Calculated properties

[r²SCAN] Ga4Zn7Er3 (space group C2/m), (010) surface plane: surface energy = 1.32 J/m2
[r²SCAN+U] TaMnO4 (space group P2/c): net magnetic moment = 0.67 μB/atom
[r²SCAN] MgZr2Ir2 (space group I4/mmm): density = 11.16 g/cm³, energy above competing phases = 151 meV/atom, cohesive energy = 6.12 eV/atom, states at Fermi level = 0.58 per eV per atom
[HSEsol] Zn7BeSr16P16 (space group P1): net magnetic moment = 0.00 μB/atom
[r²SCAN+rVV10] SnBeAg2S4 (space group I-4), (101) surface plane (remark: may be polar): surface energy = 0.62 J/m2
[HSE] TiO2 (space group P-3m1): net magnetic moment = 0.00 μB/atom
[the study of a molecule's splitting in DFT (r²SCAN, on a path from the gas that only a learned potential relaxed)] Al8Cr4Ho (space group I4/mmm), (100) surface plane (remark: on the Al side of (100)): barrier to splitting gaseous H2 in r2SCAN = 0 eV
[r²SCAN] Ti8CN3 (space group Cmmm), (010) surface plane: adsorption energy of whole NH3 in r2SCAN = -1.19 eV
[r²SCANh] Mg7Hg8Si17As32 (space group I-4), no spin: theoretical band gap = 0.26 eV
[r²SCAN+U] CrUO4 (space group Pbcn): energy to give off O2 = 5.07 eV per molecule, mass that the first step gives off as O2 = 2.3 %
[r²SCAN] Cu3Sc (space group Pm-3m): density = 6.83 g/cm³, energy above competing phases = 207 meV/atom, states at Fermi level = 0.61 per eV per atom
[GGA-PBEsol] Be8Si8BSb15 (space group C2): formation energy = 0.15 eV/atom
[r²SCAN+rVV10] Hf5Sb3 (space group Pnma): volume = 21.7 Å³/atom
[PBE0] Al7Sc8CoF48 (space group R-3): formation energy = -3.88 eV/atom
[r²SCAN+rVV10] Al2InSb3 (space group Cc), (010) surface plane: surface energy = 0.66 J/m2
[derived from a search for surface states (r²SCAN)] AlZnAsS (space group Pmn21): share of the crystal's semilocal gap that the face keeps = 97 %
[r²SCAN, without spin-orbit coupling, over all directions] 1T-HfS2 (space group P-3m1): mean electron effective mass = 0.63 m_e
[r²SCAN+rVV10] Ge4Se9 (space group Pca21): electrons' least distance to the next band, among the states near their edge = 0.03 eV, electron mass in the lightest direction = 0.46 mₑ, electron mass in the heaviest direction = 1.78 mₑ, distance from the electrons' edge to the other spin's = 0.00 eV, electrons' distance to the next band at their edge = 0.07 eV, holes' least distance to the next band, among the states near their edge = 0.00 eV
[derived from HSE06, and from the study of self-trapping (r²SCAN, with the carrier's self-interaction removed), with any spin-orbit correction] Pb6GeO8 (space group P63mc): theoretical band gap, with any spin-orbit shift, less the depth of the self-trapped hole's level = 2.32 eV
[G0W0@r²SCAN] AcH3 (space group Fm-3m): theoretical band gap by G0W0 = 1.82 eV
[r²SCAN+U] MoZrO4 (space group P2/c), (110) surface plane, on: anion: adsorption energy of H on an anion = -0.80 eV
[r²SCAN+rVV10] Y3ScO6 (space group Ia-3): volume = 14.0 Å³/atom
[r²SCAN] In4PtSr (space group Cmcm): net magnetic moment = 0.00 μB/atom
[RPBE] RhNi3Ge4 (space group P21/m) (remark: on (012)): double layer's capacitance in RPBE = 16.1 μF/cm², potential of zero charge in RPBE = -0.21 V
[r²SCAN+U+rVV10] Ni2LaSbO6 (space group P-1): net magnetic moment = 0.00 μB/atom
[r²SCAN] Ti10GeSb6 (space group P-31m), (2-1-12) surface plane: work function = 4.05 eV
[r²SCAN] AlIrSc (space group Pnma), (102) surface plane: work function = 3.78 eV
[PBEsol-1/2] ordered Cd0.75Zn0.25O (space group Pmn21): excess of the least direct gap over the band gap in PBEsol-1/2 = 0.00 eV
[a search for hops corrected in HSE06 (with a learned potential, which alone relaxed some or all structures)] AlGd3O6 (space group Cmc21): migration barrier for interstitial H in all three directions, by HSE06 = 0.711 eV
[r²SCAN] AlMg14LiO16 (space group Pmmm): shear modulus = 133 GPa, Young's modulus = 315 GPa
[HSE06+D3] MoS2 (space group P63/mmc): theoretical band gap = 1.23 eV
[r²SCAN] L21 GaMnNi2: density = 8.37 g/cm³, energy above competing phases = 11 meV/atom, cohesive energy = 4.22 eV/atom, states at Fermi level = 0.81 per eV per atom; vs experimental value: density = 8.09 g/cm³ (L21, powder, X-ray density from cell 5.835 A, X-ray diffraction)